Calculated properties

Crystal, Space group, Case, Functional, Remark, Result
HgZn5Se6, Pm, (001) in-plane biaxial strain of +2%, DFT-LDA, -, theoretical band gap 0.5 eV
NbSiC2, P6_3mc, -, GGA-PBEsol, -, density 4.955 g/cm³; mean distance to the nearest neighbour 1.955 Å; lattice constant a 3.186 Å; mean distance from the Nb site to its 4 nearest neighbours 2.069 Å
SnZnO2, P4/nmm, -, DFT-LDA, -, volume 16 Å³/atom
RuCo2NiSi8, C2/m, +1% biaxial strain in the (100) plane, PET-OMat-S (machine-learned potential), -, volume 14 Å³/atom
Cd3S2Te, P3m1, -, rSCAN, -, theoretical band gap 0.3 eV
Er2Eu3Ga3, P63/mcm, -, PBE+U, 4f levels left out, "theoretical gap between filled and empty bands at the mesh's k-points, which can be wider than the band gap (0 if under 0.1 eV) 0.00 eV"
D022 niobium trialuminide, -, "ε_[001] = +3.6%, uniaxial", revPBE, -, density of states within about 0.2 eV of the Fermi level 0.144 states/eV per atom
Cu2AuAg, Pmm2, +0.5% biaxial strain in the (001) plane, EAM (force field), -, "energy relative to the unstrained cell 0.364 meV/atom; mean in-plane stress, positive in tension 0.786 GPa"
HfTa2TiO8, Cmm2, -, PW91, -, density of states within about 0.4 eV of the Fermi level 0.446 states/eV per atom; spin polarisation near the Fermi level 41.91 %; largest spin moment on one atom 0.711 μB
BaCaMn2O6, P-6m2, -, PET-OMat-S (machine-learned potential), without LO-TO splitting, top optical phonon 659 cm-1
VTa2NbN4, P3m1, -, DFT-LDA, -, density of states within about 0.2 eV of the Fermi level 0.347 states/eV per atom
beta-bismuth monoiodide, -, (001) in-plane biaxial strain of +4.5%, PBE+D3(BJ), doubtful, hole mass (harmonic mean over directions) 0.495 m_e